DFT results

Compound, Case, Theory, On-site force constant of Ni (softest direction) [eV/Å²], On-site force constant of Ni (intermediate direction) [eV/Å²], On-site force constant of Ni (stiffest direction) [eV/Å²]
corundum-type gallium oxide, "Ni_{Ga}, q = -1, spin state 2S = 2", PBEsol, 12.2, 14.6, 14.6